1. tetragonal Ca4 S1 Se3 (P4/mmm): r²SCAN+rVV10 elastic constant (C11) 105 GPa, elastic constant (C12) 42.4 GPa, elastic constant (C13) 20.0 GPa, elastic constant (C33) 128 GPa, elastic constant (C44) 31.1 GPa, elastic constant (C66) 53.7 GPa
2. rhombohedral Al1 As6 Nb3 O24 (R3): DFT (r2SCAN) elastic constant (C11) 94.8 GPa, elastic constant (C12) 5.3 GPa, elastic constant (C13) 25.4 GPa, elastic constant (C33) 55.2 GPa, elastic constant (C44) 33.6 GPa, elastic constant (C14) -4.3 GPa
3. tetragonal Cu3 Ga4 Pd1 Sr2 (P-4m2): DFT (r2SCAN) elastic constant (C11) 112 GPa, elastic constant (C12) 32.5 GPa, elastic constant (C13) 65.2 GPa, elastic constant (C33) 93.8 GPa, elastic constant (C44) 35.4 GPa, elastic constant (C66) 22.7 GPa
4. MgMoRh2 (P4/mmm): DFT (r2SCAN) elastic constant (C11) 351 GPa, elastic constant (C12) 85.6 GPa, elastic constant (C13) 132 GPa, elastic constant (C33) 220 GPa, elastic constant (C44) 120 GPa, elastic constant (C66) 81.1 GPa
5. Cs4SrSn3Se9 (R3): r²SCAN+rVV10 elastic constant (C11) 32.4 GPa, elastic constant (C12) 11.4 GPa, elastic constant (C13) 13.5 GPa, elastic constant (C33) 42.8 GPa, elastic constant (C44) 11.0 GPa, elastic constant (C14) -1.1 GPa
6. orthorhombic Ag2 Zr1 (Cmcm): DFT (r2SCAN) elastic constant (C44) 12.5 GPa, elastic constant (C55) 47.9 GPa, elastic constant (C66) 51.2 GPa
7. orthorhombic Ba1 Fe1 O5 Sr2 (Immm): r²SCAN+U elastic constant (C11) 185 GPa, elastic constant (C12) 60.5 GPa, elastic constant (C13) 75.3 GPa, elastic constant (C22) 198 GPa, elastic constant (C23) 55.8 GPa, elastic constant (C33) 204 GPa
8. triclinic B4 Ni3 O10 Zn1 (P1): r²SCAN+U elastic constant (C44) 78.4 GPa, elastic constant (C55) 45.8 GPa, elastic constant (C66) 48.0 GPa, elastic constant (C14) 0.7 GPa, elastic constant (C15) 16.1 GPa, elastic constant (C16) -6.2 GPa
9. BaAuIn4 (Cmcm): DFT (r2SCAN) elastic constant (C11) 84.3 GPa, elastic constant (C12) 27.7 GPa, elastic constant (C13) 46.6 GPa, elastic constant (C22) 89.6 GPa, elastic constant (C23) 19.6 GPa, elastic constant (C33) 72.5 GPa
10. triclinic C12H12F6N4Si (P-1): r²SCAN+rVV10 elastic constant (C11) 61.7 GPa, elastic constant (C12) 23.7 GPa, elastic constant (C13) 32.0 GPa, elastic constant (C22) 30.6 GPa, elastic constant (C23) 22.7 GPa, elastic constant (C33) 53.4 GPa
11. Mg3RhGa2 (Immm): DFT (r2SCAN) elastic constant (C44) 22.6 GPa, elastic constant (C55) 58.3 GPa, elastic constant (C66) 47.7 GPa
12. monoclinic Bi1 Se2 (C2/m): r²SCAN+rVV10 elastic constant (C46) 7.0 GPa
13. triclinic B3 Cu1 Li3 O7 (P-1): DFT (r2SCAN) elastic constant (C45) 13.1 GPa, elastic constant (C46) -4.3 GPa, elastic constant (C56) -2.2 GPa
14. triclinic B2 Nb1 O6 Sr1 (P-1): DFT (r2SCAN) elastic constant (C44) 35.5 GPa, elastic constant (C55) 37.3 GPa, elastic constant (C66) 68.1 GPa, elastic constant (C14) -20.2 GPa, elastic constant (C15) 9.6 GPa, elastic constant (C16) -3.4 GPa
15. cubic Ca1 K4 Np3 O12 (Im-3m): DFT (r2SCAN) elastic constant (C11) 223 GPa, elastic constant (C12) 47.7 GPa, elastic constant (C44) 42.1 GPa
16. Co8O2(AsO6)(AsO4)2 (C2/m): r²SCAN+U elastic constant (C44) 53.1 GPa, elastic constant (C55) 68.8 GPa, elastic constant (C66) 60.4 GPa, elastic constant (C15) 22.3 GPa, elastic constant (C25) -6.9 GPa, elastic constant (C35) 0.4 GPa
17. C5H5Cs (Pnma): r²SCAN+rVV10 elastic constant (C11) 28.2 GPa, elastic constant (C12) 9.8 GPa, elastic constant (C13) 7.5 GPa, elastic constant (C22) 24.8 GPa, elastic constant (C23) 5.5 GPa, elastic constant (C33) 20.0 GPa
18. orthorhombic Cu5 Ru1 Y6 (Cmmm): DFT (r2SCAN) elastic constant (C44) 36.6 GPa, elastic constant (C55) 36.5 GPa, elastic constant (C66) 37.7 GPa
19. triclinic C24H38Br2NiO2P2 (P-1): r²SCAN+rVV10 elastic constant (C11) 21.5 GPa, elastic constant (C12) 6.9 GPa, elastic constant (C13) 8.4 GPa, elastic constant (C22) 17.7 GPa, elastic constant (C23) 9.7 GPa, elastic constant (C33) 24.6 GPa
20. trigonal Cr1 Mn2 Te6 (P-31m): r²SCAN+rVV10 elastic constant (C11) 73.2 GPa, elastic constant (C12) 22.3 GPa, elastic constant (C13) 26.8 GPa, elastic constant (C33) 36.5 GPa, elastic constant (C44) 10.8 GPa, elastic constant (C15) 7.7 GPa
21. orthorhombic B1 Ba1 Bi1 O4 (Pnma): DFT (r2SCAN) elastic constant (C11) 69.7 GPa, elastic constant (C12) 21.3 GPa, elastic constant (C13) 36.0 GPa, elastic constant (C22) 193 GPa, elastic constant (C23) 29.0 GPa, elastic constant (C33) 81.6 GPa
22. CsSbH2Cl8 (P-1): r²SCAN+rVV10 elastic constant (C11) 21.1 GPa, elastic constant (C12) 5.0 GPa, elastic constant (C13) 4.8 GPa, elastic constant (C22) 19.0 GPa, elastic constant (C23) 9.5 GPa, elastic constant (C33) 25.3 GPa
23. monoclinic Ga1 Sn1 Ti4 (C2/m): DFT (r2SCAN) elastic constant (C46) 4.5 GPa
24. orthorhombic Cr1 Zn5 (Cmmm): DFT (r2SCAN) elastic constant (C11) 129 GPa, elastic constant (C12) 76.3 GPa, elastic constant (C13) 71.7 GPa, elastic constant (C22) 135 GPa, elastic constant (C23) 67.8 GPa, elastic constant (C33) 146 GPa
25. orthorhombic P4 Sc3 Zr1 (Cmmm): DFT (r2SCAN) elastic constant (C44) 62.6 GPa, elastic constant (C55) 108 GPa, elastic constant (C66) 62.5 GPa
26. monoclinic Ge4 Ru2 Sm3 (C2/m): DFT (r2SCAN) elastic constant (C44) 39.1 GPa, elastic constant (C55) 57.3 GPa, elastic constant (C66) 72.3 GPa, elastic constant (C15) 13.6 GPa, elastic constant (C25) -2.2 GPa, elastic constant (C35) -22.6 GPa
27. orthorhombic Ag1 F5 Zn2 (Cmcm): DFT (r2SCAN) elastic constant (C11) 158 GPa, elastic constant (C12) 66.7 GPa, elastic constant (C13) 81.0 GPa, elastic constant (C22) 72.5 GPa, elastic constant (C23) 49.3 GPa, elastic constant (C33) 126 GPa
28. hexagonal In3 Rh2 Ti3 (P-62m): DFT (r2SCAN) elastic constant (C11) 230 GPa, elastic constant (C12) 109 GPa, elastic constant (C13) 88.4 GPa, elastic constant (C33) 197 GPa, elastic constant (C44) 64.7 GPa
29. rhombohedral Ca1 S2 Y1 (R-3m): DFT (r2SCAN) elastic constant (C11) 146 GPa, elastic constant (C12) 38.0 GPa, elastic constant (C13) 53.0 GPa, elastic constant (C33) 130 GPa, elastic constant (C44) 67.5 GPa, elastic constant (C14) 21.7 GPa
30. monoclinic As1 Mg1 P1 Si1 (Cc): DFT (r2SCAN) elastic constant (C11) 123 GPa, elastic constant (C12) 43.6 GPa, elastic constant (C13) 60.0 GPa, elastic constant (C22) 123 GPa, elastic constant (C23) 60.0 GPa, elastic constant (C33) 82.4 GPa
31. hexagonal Al1 C2 Ga1 Mn4 (P-6m2): DFT (r2SCAN) elastic constant (C11) 313 GPa, elastic constant (C12) 77.9 GPa, elastic constant (C13) 99.2 GPa, elastic constant (C33) 317 GPa, elastic constant (C44) 94.0 GPa
32. monoclinic Au2 F8 Pd1 (P21/c): DFT (r2SCAN) elastic constant (C11) 31.4 GPa, elastic constant (C12) 16.3 GPa, elastic constant (C13) 17.2 GPa, elastic constant (C22) 87.2 GPa, elastic constant (C23) 30.5 GPa, elastic constant (C33) 54.5 GPa